Computed values

crystal & case & functional & remark & result \\
\hline
adlayer of OH on the Al termination of Ni₂Al₃(101̄1) & 1.21 nm² surface supercell & rev-vdW-DF2 & not checked against measurements & mean formation energy per adsorbate at 0.8 per nm², against H₂O(g) and H₂(g) -1.84 eV; mean formation energy per adsorbate at 4.1 per nm², against H₂O(g) and H₂(g) -1.71 eV; mean formation energy per adsorbate at 5.8 per nm², against H₂O(g) and H₂(g) -1.68 eV; mean formation energy per adsorbate at 9.9 per nm², against H₂O(g) and H₂(g) -1.65 eV \\
adlayer of CH on the Al-terminated (110) facet of ZrAl₃ in the D0₂₃ structure & 1.47 nm² surface supercell & RPBE//rev-vdW-DF2 & not checked against measurements; the surface itself rearranges; at best metastable in rev-vdW-DF2 & mean formation energy per adsorbate at 12.2 per nm², against CH₄(g) and H₂(g) 2.25 eV \\
adlayer of hfac on Ir(100) & 1.86 nm² cell, hfac: hexafluoroacetylacetonate & optB88-vdW//rev-vdW-DF2 & not checked against measurements; a forced packing, past saturation & coverage-dependent average formation energy per adsorbate, θ = 3.2 nm⁻², relative to H₂O, CH₄, HF and H₂ in the gas phase 8.56 eV; coverage-dependent average formation energy per adsorbate, θ = 3.8 nm⁻², relative to H₂O, CH₄, HF and H₂ in the gas phase 9.18 eV \\
adlayer of hfac on Al/Cu-terminated η2-CuAl(001) (axes b < c < a) & 1.48 nm² cell, hfac: hexafluoroacetylacetonate & RPBE//rev-vdW-DF2 & not checked against measurements & coverage-dependent average formation energy per adsorbate, θ = 2.7 nm⁻², relative to H₂O, CH₄, HF and H₂ in the gas phase 10.47 eV \\
an adlayer of OH on Rh(100) & 1.16 nm² cell & optB88-vdW//rev-vdW-DF2 & - & mean formation energy per adsorbate at 0.9 per nm², against H₂O(g) and H₂(g) -0.36 eV; mean formation energy per adsorbate at 3.4 per nm², against H₂O(g) and H₂(g) -0.59 eV; mean formation energy per adsorbate at 6.9 per nm², against H₂O(g) and H₂(g) -0.58 eV; mean formation energy per adsorbate at 10.3 per nm², against H₂O(g) and H₂(g) -0.36 eV; mean formation energy per adsorbate at 12.0 per nm², against H₂O(g) and H₂(g) -0.28 eV; mean formation energy per adsorbate at 13.8 per nm², against H₂O(g) and H₂(g) -0.22 eV \\
an adlayer of CH3O on Al/Ru-terminated RuAl(110) & 1.01 nm² cell & rev-vdW-DF2 & not checked against measurements & mean formation energy per adsorbate at 1.0 per nm², referenced to CH₄(g), H₂O(g) and H₂(g) 0.15 eV; mean formation energy per adsorbate at 3.0 per nm², referenced to CH₄(g), H₂O(g) and H₂(g) 0.19 eV; mean formation energy per adsorbate at 3.9 per nm², referenced to CH₄(g), H₂O(g) and H₂(g) 0.18 eV; mean formation energy per adsorbate at 5.9 per nm², referenced to CH₄(g), H₂O(g) and H₂(g) 0.20 eV; mean formation energy per adsorbate at 7.9 per nm², referenced to CH₄(g), H₂O(g) and H₂(g) 0.27 eV; mean formation energy per adsorbate at 8.9 per nm², referenced to CH₄(g), H₂O(g) and H₂(g) 0.43 eV \\